Computed values

In₃Ru₆TaZr₂ (space group Cmmm) was studied in rev-vdW-DF2, where its DOS near E_F (about ±0.4 eV) equals 0.527 states/eV per atom.